With PBE+D3(BJ), we obtain for a Cl substitutional on Se (next to 3 Mo) in TaMoS2Se2 (P3m1) (site fraction 1/8) a density of states within about 0.4 eV of the Fermi level of 0.482 states/eV per atom.